Simulation summary

We ran PBEsol on Bi4AsO4I (space group C2/m) and found that its formation energy is -0.91 eV per atom.
We ran LDA on Ta2Si3C2Ge3 (space group R3m, rhombohedral) (remark: doubtful: it includes the strain energy of another functional's geometry) and found that its formation energy is 0.34 eV per atom.
When 1T-TiSSe is calculated with MACE-MPA-0 (machine-learned potential) (remark: doubtful: it includes the strain energy of another functional's geometry), the formation energy is -1.19 eV per atom.
We ran r²SCAN on IrCu2Al6 (space group P2/m) (at 8 GPa) and found that its calculated band gap is 0.00 eV.
We ran PBE on Au2PbSb2 (space group Cmcm) and found that its volume is 32.0 Å³ per atom.
When VSn2S3Se3 (space group P3m1) (-3.6% uniaxial strain along [1-100]) is calculated with LDA, the net magnetic moment is 0.11 μB per atom.
When ordered Si3.5Ge0.5C3 (space group R3m, rhombohedral) (under an applied pressure of 3 GPa) is calculated with GFN1-xTB (tight binding), the volume is 12.7 Å³ per atom.
We ran PET-OMat-S (machine-learned potential) on YNi2B2C (yttrium nickel borocarbide) (space group I4/mmm, tetragonal) (+1% (001) biaxial strain) and found that its energy relative to the unstrained cell is 1.701 meV/atom and its mean in-plane stress, positive in tension is 2.365 GPa.